Computed values

* thermal ALD of Mo on Mo(110) using Mo(C6H6)(CO)3 and NH3, doses: 10 Pa for 2 s then 100 Pa for 10 s, with 5 s purges: a mean-field microkinetic model on RPBE//rev-vdW-DF2 (worse than guessing on published processes) (remark: this model missed its lab check; the model has no sink for the precursor's carbon, so any that stays limits growth; unlimited, CVD-like growth from an endless supply of gas, with solid C favoured; the precursor alone deposits more if its residues can form a compound) net Mo growth per cycle (400 °C) 0.54 atoms/nm²
* ABC-type thermal ALD process for Mo3Si on Si-terminated Mo3Si(110) (A = Mo(N(CH3)2)4, B = Si2Cl6, C = H2), doses: 10 Pa for 2 s then 100 Pa for 10 s then 100 Pa for 10 s, with 5 s purges: a mean-field microkinetic model on RPBE//rev-vdW-DF2 (worse than guessing on published processes) (remark: this model missed its lab check; growth from the precursor alone may be false; the model has no sink for the precursor's carbon, so any that stays limits growth; saturation is unsure, as dense layers rebuild the surface; no growth of Mo3Si; that may be false, as this functional puts deposition too far uphill) net Mo growth per cycle (400 °C) 0.00 atoms/nm², net Si growth per cycle (400 °C) 0.00 atoms/nm²
* thermal ALD of MoSi2 on Si-terminated hexagonal MoSi2(10-11) from MoO2Cl2, then SiH4, then H2, doses: 10 Pa for 2 s then 100 Pa for 10 s then 100 Pa for 10 s, with 5 s purges: a mean-field microkinetic model on rev-vdW-DF2 (worse than guessing on published processes) (remark: this model missed its lab check; some by-products' volatility is assumed; saturation is unsure, as dense layers rebuild the surface; no growth of MoSi2, with solid SiO2 favoured; that may be false, as this functional puts deposition too far uphill) net Mo growth per cycle (300 °C) 0.00 atoms/nm², net Si growth per cycle (300 °C) 0.00 atoms/nm², net Mo growth per cycle (400 °C) 0.00 atoms/nm², net Si growth per cycle (400 °C) 0.00 atoms/nm²